First-principles data

compound	symmetry	functional	energy relative to the Pmc21 order [meV/atom]
MgZnSe2	#8	SG4	5.994